DFT results

[revPBE+D3(BJ)] SnSSe (C2/m, no. 12), nanosheet, 2 ML: ionization potential (IP) = 6.01 eV